{"formula": "Pt5Cd", "sg": "C2/m, no. 12", "xc": "DFT (PBEsol)", "formation energy from the elements [eV per atom]": -0.12}
{"formula": "YRu2In2C", "sg": "P4/mmm, no. 123", "xc": "SevenNet-0 (machine-learned potential)", "formation energy from the elements [eV per atom]": -0.16}
{"formula": "Be2Ta", "sg": "P6/mmm, no. 191", "xc": "MS-B86bl", "formation energy from the elements [eV per atom]": -0.18}
{"formula": "Ag3NbS4", "sg": "P-43m, no. 215", "xc": "DFT (r2SCAN)", "formation energy from the elements [eV per atom]": -0.58}
{"formula": "NbCu3", "sg": "Pm-3m, no. 221", "xc": "DFT (r2SCAN)", "formation energy from the elements [eV per atom]": 0.37}
{"formula": "HfTaNi4Si4", "sg": "Cmmm, no. 65", "xc": "hybrid DFT (HSE06)", "formation energy from the elements [eV per atom]": -0.68}
{"formula": "MgTiPtCu", "sg": "F-43m, no. 216", "xc": "DFT (r2SCAN)", "formation energy from the elements [eV per atom]": -0.57}
{"formula": "Zn2SnSiSbP3", "sg": "P1, no. 1", "xc": "DFT (PBEsol)", "formation energy from the elements [eV per atom]": -0.15}